DFT results

Calculations on Fe on Ga's site in CuAu-I ordered InGaAs2 (space group P-4m2) (net spin 5 μB at charge 0 and 4 μB at charge -1) with HISS (remark: a lower electronic state was found; such values missed their lab check) yield an emission FWHM at 0 K for electron capture in charge state 0 of 0.11 eV.
Calculations on interstitial Fe in Mo2N (space group I41/amd) with r²SCAN (remark: not checked against measurements; the host's order may not be its lowest; the perfect host can distort, which makes this less sure; the ideal crystal is unstable in this method) yield a solution energy of Fe relative to bulk Fe of 3.79 eV.
Calculations on the wet chemical oxidation of the In-As bond in InAs (cluster model In(OH)2(H2O)-AsH2) by aqueous Cl2 (3 further explicit waters, etchant at 1 mol/L, multistep oxidation) with LC-ωPBE-D3(BJ)/SMD//B3LYP-D4 (remark: this method missed its lab check; no saddle was found, so a constrained structure stands in for it; in ωB97M-V/SMD it lies below a neighboring minimum, so is no barrier from that side; includes the metal's uptake of water; the metal may hold too few waters) yield a Gibbs energy of the first transition state relative to the separated reactants (In-Cl forms, As-Cl forms and Cl-Cl breaks, 25 °C) of -5.8 kJ/mol.
With optB88-vdW//rev-vdW-DF2, we obtain for C2H5 on the (111) surface of iridium precovered with 4.8 iodine atoms per nm² (1.03 nm² cell) (remark: the same calculation in rev-vdW-DF2 missed its lab check on clean surfaces) a formation energy relative to CH4(g) and H2(g) of 1.19 eV and a ΔE_ads relative to the clean surface (positive = weaker adsorption) of 0.44 eV.
Calculations on an O atom (neighbours In at 2.07 Å (which has 5 O), In at 2.08 Å (5 O), In at 2.11 Å (4 O)) in amorphous-phase In2O3 (defect-free, quenched sample 7, 1 eV broadening, energy scale calibrated to ZnO's measured peak) with r2SCAN with a full core hole (remark: not checked against measurements; a learned potential made the glass) yield a X-ray absorption cross-section σ at O K-edge peak 1 of 4 of 1.12 Mb, a cross section at the 2nd of 4 maxima in the O K-edge NEXAFS of 0.70 Mb, a peak absorption cross section σ_peak at the oxygen K edge (3rd peak out of 4) of 0.50 Mb and an O K-edge NEXAFS peak height (absolute cross section, 4th of 4 peaks) of 0.51 Mb.
Calculations on the encounter complex of the gas-phase protolysis Al(N(CH3)2)3 + N2H4 → Al(N(CH3)2)2(NH2NH) + HN(CH3)2 (singlet) with ωB97X-D3(BJ) yield a distance between the Al and N atoms whose bond is broken in the reaction of 1.82 angstrom, a Mayer bond order (MBO) of the Al–N bond cleaved during the reaction of 0.99, a distance between the H and N atoms whose bond is broken in the reaction of 1.02 angstrom, a Mayer bond order (MBO) of the H–N bond cleaved during the reaction of 0.97, a separation of the aluminum and nitrogen atoms between which the reaction forms a bond of 2.07 angstrom and a Mayer bond order of the new Al–N bond made by the reaction of 0.62.
With GGA-PBEsol, we obtain for the polar Pca2₁ phase of Hf0.5Zr0.5O2 with 6.25 cat.% Ba and compensating vacancies on 3.12% of O sites (clamped to the polar phase's (001) plane at +2% biaxial strain, in its own lowest orientation, one quasi-random Hf15Zr15Ba2O62 cell) (remark: not checked against measurements) an energy relative to the polar orthorhombic Pca2_1 film of -17.6 meV per formula unit.
With harmonic transition-state theory on rev-vdW-DF2, we obtain for CH3CH2I* dissociation to CH3CHI* + H* on I/Ru(0001) with 4.9 I atoms/nm² (1.02 nm² cell) (remark: this method missed its lab check on clean surfaces' barriers; any barrier to entering the layer is left out) a log10 of the unblocked reaction probability per gas-surface encounter at 300 °C (no blocking by the layer) of -6.0.
With HSE06-D3(BJ)//r2SCAN+rVV10, we obtain for the reaction HfH3* + F* + SiH4(g) → HfH4* + SiH3F(g) at the added Hf atom (originally bonded to 6 F) on HfF4(100) with one added HfF4 unit (1.52 nm² cell) (remark: not checked against measurements) a ΔE of ligand uptake of 0.02 eV.
With LAK on r2SCAN geometries, we obtain for the O atom (of those within 4 Å) whose 1s level changes most at an O vacancy (charge +2) in amorphous indium-gallium oxide (2:1 In:Ga) (remark: such values missed their lab check; a learned potential made the glass; some sites aren't minima in HSE06; some sites include a lasting rearrangement of the glass) an average absolute ¹⁷O quadrupole coupling constant C_Q for 35 sites of 3.94 MHz, a lower end of the range of ¹⁷O C_Q magnitudes across 35 sites of 1.65 MHz, an upper end of the range of ¹⁷O C_Q magnitudes across 35 sites of 5.90 MHz, a ¹⁷O C_Q magnitude std. dev. (1σ, 35 sites) of 1.25 MHz, an average absolute ¹⁷O quadrupole coupling constant C_Q for the 11 sites where O is bonded to 2 In and 1 Ga of 4.51 MHz and an average absolute ¹⁷O quadrupole coupling constant C_Q for the 7 sites where O is bonded to 2 In and 2 Ga of 2.70 MHz.
Calculations on dissolved Re in Ta4N5 (space group I4/m) (rich limits set by the pure elements or spontaneous vacancies, ignoring other compounds) with RPBE on r2SCAN geometries (remark: not checked against measurements; this route is in doubt) yield a Ta-rich equilibrium activation enthalpy of interstitial diffusion, with its most stable site as the zero of energy of 5.06 eV and a N-rich equilibrium activation enthalpy of interstitial diffusion, with its most stable site as the zero of energy of 6.82 eV.
With HISS, we obtain for the oxygen vacancy near the interface between a HfO2/SiO2 stack and Si0.75Ge0.25(001) strained to the silicon lattice (1.3 Å into the amorphous SiO2 from interface 1, the upper (001) face of Si0.75Ge0.25 against SiO2, at a site bonded to 2 Si) (remark: one site in one model; one charge is only metastable; not converged with the cell's size; the same calculation in HSE06 missed its lab check) a trap energy E_T − E_V for the +2/0 transition, with respect to the Si0.75Ge0.25 valence band of -0.37 eV and a trap energy E_T − E_V for the +1/0 transition, with respect to the Si0.75Ge0.25 valence band of -0.97 eV.
Calculations on an F atom (bonded to Ti of the surface; F-surface Ti 1.75 Å) of reacted XeF2 (split into Xe (with no bond to the surface) and 2 × F (on Ti)) on clean anatase TiO2(101) (coverage 0.86 per nm²) with PBEsol ΔSCF on r2SCAN+rVV10 geometries (remark: not checked against measurements; other products may be lower) yield a F 1s core-level shift (CLS) from the line of F bound to Xe in gas-phase XeF2 of -1.75 eV.
With r2SCAN on r2SCAN+rVV10 geometries, we obtain for a C atom (bonded to 2 H, C and Al; C-C 1.53 Å, C-Al 1.98 Å) of intact adsorbed AlEt3 on adsorbate-free Co(0001) (coverage 1.19 per nm²) (remark: partly dissociated, with a bond stretched by over 18%; at best metastable, as a reacted form is lower) a net Bader charge of the carbon atom in the ground state of -0.65 e, a Bader charge of C with the core hole (hole charge included) of -1.30 e and an extra electrons in the adsorbate's Bader volumes with the core hole relative to the ground state (overestimate of charge transfer) of 0.58.
With rev-vdW-DF2, we obtain for monolayer PtSe2 on a polar monolayer of CuBiP2Se6 (√3×√3 on 1×1 cells, rotated by 30°, the polar layer strained to fit, the polar layer's dipole towards PtSe2, which lies on its side with the Cu) (remark: not checked against measurements; sensitive to the choice of valence shells) an interlayer binding energy E_b of 19.59 meV Å⁻² and a d_int (distance between the layers' facing atomic planes) of 3.020 angstrom.
Calculations on monoclinic (P21/c) HfO2 with Sr on 3.12% of the cation sites and Nb on 6.25% of the cation sites (stress-free, one quasi-random Hf29Nb2SrO64 cell) with r2SCAN+rVV10 (remark: not checked against measurements) yield an energy referenced to the polar Pca21 structure of -37.5 meV per formula unit.
Calculations on an O atom (neighbours In at 2.03 Å (which has 4 O), In at 2.18 Å (5 O), In at 2.20 Å (5 O); 2.93 Å from the defect) at an O vacancy (charge +1; the missing O was bonded to 2 In and 1 Ga; nearest metals Ga at 1.7 Å, In at 2.3 Å, In at 2.4 Å, In at 3.1 Å and Ga at 3.5 Å) in amorphous indium-gallium oxide (3:1 In:Ga) with HSE06 on r2SCAN geometries (remark: a learned potential made the glass; this form is never the stable one in HSE06) yield a local s spin magnetization inside the PAW sphere of 0.005 electrons and a p component of the local spin magnetization in the PAW sphere of 0.052 electrons.
Calculations on Mo interstitial in a-GeS2 (charge +1, mean over cells) with r²SCAN (remark: a learned potential made the glass; charge or spin leaves the guest in some cells) yield a Bader charge on the molybdenum (Mo) atom at the migration transition state of 1.27 e, a total spin magnetic moment at the top of the migration barrier of 3 μB, a nearest-neighbor distance of Mo at the transition state of migration of 2.41 angstrom and an E_strain of the glass (transition state of migration) of 2.84 eV.
With rev-vdW-DF2, we obtain for the band of the bend of OH bonded to Si (the highest in wavenumber of 3 such; one mode per cell) at the reacting site after the step Si-O-H* + HfCl4 → Si-O-HfCl3* + HCl (earlier: SiCl4 binds at O-H and loses Cl as HCl, then H2O replaces the grafted group's Cl with OH, releasing HCl (three times)) on α-cristobalite SiO2(101) surface with 4.9 single silanol groups per nm² (1.6 nm² cell) (remark: not checked against measurements; the product may have lower forms) an integrated IR absorption intensity per cell, polarised along the surface normal of 12 km/mol.
With r²SCAN, we obtain for Nb interstitial in a-W50Si20N30 (relaxed from the largest voids, mean over sites) (remark: this method missed its lab check; a learned potential made the glass; single hops understate the barrier to diffusion) a smallest single-jump activation barrier of 2.08 eV.
Calculations on the step MoOF4* + B* → MoOF3* + BF* on Mo(110) with a preadsorbed B coverage of 23.2 nm⁻² (1.12 nm² cell) with harmonic transition-state theory on rev-vdW-DF2 (remark: this method missed its lab check on clean surfaces' barriers; the barrier may be too high, as the path starts above the reactants' lowest state; the barrier may be too low, as DFT didn't follow the whole path; DFT didn't follow the whole path; may be too fast, as any rise to the separated fragments isn't counted) yield a log10 of the forward rate constant in site⁻¹ s⁻¹ at 200 °C and unit coverages of 4.3, a log10 of the forward rate constant in site⁻¹ s⁻¹ at 300 °C and unit coverages of 5.8 and a log10 of the forward rate constant in site⁻¹ s⁻¹ at 400 °C and unit coverages of 6.9.
With r2SCAN ΔSCF, we obtain for the titanium–vacancy complex (Ti(Hf)–v(O)) in zircon-type HfSiO4 (charge +2, atom: Ti with 7 O at 1.86 to 2.33 Å, part of the defect) (remark: such values missed their lab check, which had only other elements; less sure, as charge may have moved towards the hole) a Ti 2p core-level binding energy shift relative to substitutional Ti on the Hf site in charge state 0 of 0.58 eV and a core-hole screening contribution to the Ti 2p binding-energy shift with respect to substitutional Ti_Hf with charge 0 of 0.05 eV.
With HSE, we obtain for the nitrogen–vacancy complex (N(O)–v(Ga)) in monoclinic Ga2O3 (on the Ga site with 4 O neighbours at a mean 1.84 Å and the O site with 3 Ga neighbours at a mean 1.87 Å, net spin 0 μB at charge -2 and 1 μB at charge -3) (remark: one charge is never the lowest (negative U); the pair isn't bound at some charges) an E(-2/-3) - E_VBM of 2.97 eV and an E_CBM - E(-2/-3) of 1.24 eV.
With r2SCAN with HSE06 band edges, we obtain for platinum replacing indium (Pt(In)) in hexagonal InN (remark: an unsure finite-size correction; spin-orbit coupling matters here, and is left out; less sure for a partly filled d or f shell; a lower state may be missing; this method missed its lab check) an E(+3/+2) - E_VBM of 0.39 eV and an E_CBM - E(+3/+2) of 0.29 eV.